Simulation summary

Compound  Space group  Case  Theory  Remark  Result
amorphous-phase InGaZnO4  -  O atom (bonded to 3 In and 1 Ga at 1.85 to 2.24 Å), pristine, quenched model 6  r2SCAN meta-GGA  such values missed their lab check; a learned potential made the glass  ¹⁷O QCC (C_Q) -2.02 MHz; ηQ 0.70
Ru(0001) with 1 ML of H in fcc sites  -  surface Ru atom (bonded to 2 H and 9 Ru, and to F of the adsorbate; level with the adsorbate-free surface's top heavy atom; one of 3 alike) beside reacted F2 (split into HF (with H from the slab, with no bond to the surface) and F (on Ru)), surface concentration Γ = 0.99 nm⁻²  PBEsol ΔSCF on r2SCAN+rVV10 geometries  its lab check passed, but had no case like this; other products may be lower  EB(Ru 3d5/2) (EF = 0, calibrated to one experimental line) 279.87 eV; Ru 3d5/2 binding energy shift relative to the substrate peak -0.12 eV
NbN  P-6m2  dissolved W, rich limits set by the pure elements or spontaneous vacancies, ignoring other compounds  r2SCAN meta-GGA  this method missed its lab check  Q (V_Nb mechanism, equilibrium, Nb-rich, from the most stable site) 6.84 eV; equilibrium activation energy for diffusion by the Nb vacancy mechanism, relative to its most stable site (N-rich limit) 4.19 eV
monoclinic HfO2  P21/c  Ta on Hf's site, net spin 1 μB at charge 0 and 2 μB at charge -1  HISS  such barriers missed their lab check, and real ones can be far lower  classical electron trapping barrier from configuration-coordinate potential energy curves, defect charge 0 before capture 0.01 eV; non-radiative electron-capture barrier by Marcus theory, starting from charge state 0 0.01 eV
stepped Si(001)-(2×1) with rebonded SB steps, H-terminated except at the reaction site  -  reaction Si2H5* + H* → SiH2* + SiH4(g) (elimination from an adsorbed fragment; the group's SiH3 leaves with the other site's H) at two neighbouring rebonded atoms at a step's foot (Si-Si2H5 and Si-H), cell cross-section 4.73 nm² parallel to the surface  HSE06-D3(BJ)//r2SCAN+rVV10 with a ωB97M-V cluster correction  not checked against measurements  barrier height 2.82 eV; Ea,rev (from adsorbed products) 1.78 eV
3C-SiC  F-43m  N_{i}, charge state q = 0, spin S = 1/2  HSE06 hybrid DFT  from a small supercell, whose images affect the defect strongly  on-site force constant of N along the softest direction 4.0 eV/Å²; on-site IFC of N (intermediate axis) 43.6 eV/Å²; maximum principal value of the onsite force-constant tensor Φii of the nitrogen atom 50.7 eV/Å²
H2O on Mo(110) with one threefold-hollow O per two surface Mo atoms in a (2×1) arrangement  -  associative (non-dissociative) adsorption at 0.89 nm⁻²  r2SCAN+rVV10  -  shortest O-Mo bond length between adsorbate and surface 2.32 Å; largest O-H bond length change upon adsorption 0.012 Å
β-Si3N4  P63/m  Mn on Si's site, net spin 2 μB at charge +1 and 3 μB at charge 0  HISS  such values missed their lab check  Franck–Condon shift dFC in charge state +1, from the geometry of charge state 0 0.77 eV; dimensionless Huang–Rhys coupling constant S for the defect relaxing in charge state +1 from its charge 0 geometry 10; effective phonon energy ħΩ in charge state +1, along the +1/0 configuration coordinate 67 meV; Franck–Condon shift dFC in charge state 0, from the geometry of charge state +1 0.92 eV; dimensionless Huang–Rhys coupling constant S for the defect relaxing in charge state 0 from its charge +1 geometry 12; effective phonon energy ħΩ in charge state 0, along the +1/0 configuration coordinate 69 meV
ordered Hf0.5Zr0.5O2  Pc  H_{i}-v_{O} complex, polar orthorhombic phase, Hf and Zr in alternate (001) planes, charge -2, spin 1/2, on the O site with 1 Hf and 2 Zr at a mean 2.11 Å, about C1 symmetry, nucleus: Zr with 1 H at 2.10 Å and 6 O at 2.10 to 2.75 Å, 3.17 Å from the atom with the most spin  r2SCAN on HSE06 geometries  not checked against measurements  e²qQ/h (⁹¹Zr) 28.0 MHz
wurtzite GaN with Lu on 8.33% of the cation sites  -  stress-free, one quasi-random Ga44Lu4N48 cell  r2SCAN+rVV10  this method missed its lab check  high-frequency relative permittivity ε∞ perpendicular to c 5.52; ε∞ parallel to c 5.69
gas-phase reaction Zn(C2H5)F → ZnF + C2H5  -  -  rev-vdW-DF2//PBE0-D3(BJ)  not checked against measurements  ΔHr(T = 298 K) 284.0 kJ/mol
gas-phase reaction TiF3 → TiF2 + F  -  -  ωB97M(2)//PBE0-D3(BJ)  -  bond-breaking enthalpy at 298 K 616.6 kJ/mol
isolated neutral F–Xe atom pair  -  lowest electronic state found, classical scattering, repulsive part of the potential, vs. center-of-mass energy  scalar-relativistic ωB97M-V  not checked against measurements  σMT(E = 100 eV) 3.31 Å²; σMT(E = 300 eV) 2.04 Å²; σMT(E = 1000 eV) 0.992 Å²; σMT(E = 3000 eV) 0.460 Å²
bixbyite In2O3  -  Mn_{In}, charge 0, spin 2, on the In site with 6 O at a mean 2.19 Å, about C2 symmetry, nucleus: Mn with 6 O at 1.93 to 2.30 Å, part of the defect and with the most spin  PBEsol on HSE06 geometries  not checked against measurements  CQ(⁵⁵Mn) 0.54 MHz
interstitial Mo atom in amorphous hydrogenated silicon nitride, a-SiN:H, containing 20 at.% H  -  in charge state +2, EF = (E_VBM + E_CBM)/2, averaged over the most favourable site per cell  HSE06 on r2SCAN geometries  not checked against measurements; the glass is a bond-switching model; the glass settled further in some cells  solution energy referenced to the isolated Mo atom -1.44 eV
trimethyl(pyrrolidino)silane adsorbed on α-cristobalite SiO2(101) with 2.4 OSiMe3 and 2.4 OH per nm²  -  coverage 0.61 per nm², intact  rev-vdW-DF2//r2SCAN+rVV10  not checked against measurements; distant slab atoms move, so it may depend on the cell's size; one of several forms of this termination  adsorption energy E_ads (negative = exothermic) -0.57 eV